DFT results

amorphous SiO<sub>2</sub> with 4.1 OH/nm², reaction [C11H19O2]* + Ru(EtCp)2 → EtCp* + [C11H19O2]Ru(EtCp)* (Ru(EtCp)2 = bis(ethylcyclopentadienyl)ruthenium) at a full inhibitor layer of 2,2,6,6-tetramethyl-3,5-heptanedione (enol) (bound by Hthd + OH* → C11H19O2* + H2O; 1.4 per nm²), less one molecule per cell,, 1.45 nm² surface unit cell, gas-phase pressure of 10 Pa | transition-state theory on r2SCAN+rVV10 (remark: not checked against measurements; from a constrained structure, not a true saddle; one patch of a glass that a learned potential made; the final products' energy is unknown; the slab has a lower form; with estimated vibrations) | log10 of the net rate per site in s⁻¹ at 150 °C, ignoring competing reactions -66.6 | log10 of the net rate per site in s⁻¹ at 250 °C, ignoring competing reactions -54.1 | log10 of the net rate per site in s⁻¹ at 350 °C, ignoring competing reactions -45.6